[r2SCAN meta-GGA] S substituting for Si at the (113) twin boundary in C54 TiSi2, substituting on the most open Si site, one solute atom per 0.72 nm², with a the shortest axis and c the longest (remark: not checked against measurements): ΔE_seg from a substitutional site in bulk TiSi2 (negative = attractive) = -0.31 eV
[r2SCAN+rVV10] Al substituting for Ti at the coincidence interface of C54 TiSi2(001) with two sheets of graphene, one solute atom per 0.59 nm², matched at 1:4 surface cells, rotated by 0.1°, graphene strained by -2.8% and -3.4%, with a the shortest axis and c the longest (remark: not checked against measurements; an idealized interface, with no sites tried inside the graphene; the solute relaxes over 1 Å off that site): energy of the solute at its most stable segregation site minus that on a substitutional site in bulk TiSi2 = -1.66 eV
[r2SCAN meta-GGA] S substituting for Si at the coincidence interface of C54 TiSi2(001) with bcc Ta(110), substituting on the most compressed Si site, one solute atom per 1.18 nm², matched at 6:15 surface cells, rotated by 10.7°, Ta strained by 1.6% and 0.2%, with a the shortest axis and c the longest (remark: not checked against measurements; an idealized interface, with no sites tried inside the Ta): ΔE_seg from a substitutional site in bulk TiSi2 (negative = attractive) = -0.25 eV
[r2SCAN meta-GGA] As substituting for Si at the coincidence interface of C54 TiSi2(001) with Si-terminated 3C-SiC(111), substituting on the most open Si site, one solute atom per 0.59 nm², matched at 3:7 surface cells, rotated by 10.7°, SiC strained by 1.6% and 1%, with a the shortest axis and c the longest (remark: not checked against measurements; an idealized interface, with no sites tried inside the SiC): ΔE_seg from a substitutional site in bulk TiSi2 (negative = attractive) = 0.32 eV
[r2SCAN meta-GGA] B substituting for Si at the metastable form of the coincidence interface of C54 TiSi2(001) with N-terminated wurtzite AlN(000-1), substituting on the most compressed Si site, one solute atom per 0.79 nm², matched at 4:9 surface cells, rotated by 0.1°, AlN strained by 2.5% and 1.9%, with a the shortest axis and c the longest (remark: not checked against measurements; an idealized interface, with no sites tried inside the AlN; the clean interface may be only metastable): ΔE_seg from a substitutional site in bulk TiSi2 (negative = attractive) = -0.36 eV
[r2SCAN meta-GGA] Cl substituting for Si at the coincidence interface of C54 TiSi2(001) with Ti-terminated TiN(111), substituting on the most compressed Si site, one solute atom per 1.38 nm², matched at 7:19 surface cells, rotated by 4.2°, TiN strained by -3.1% and -3.6%, with a the shortest axis and c the longest (remark: not checked against measurements; an idealized interface, with no sites tried inside the TiN; may not be fully relaxed; the host has moments that may be an artifact; the interface was relaxed in a higher electronic state): ΔE_seg from a substitutional site in bulk TiSi2 (negative = attractive) = -0.49 eV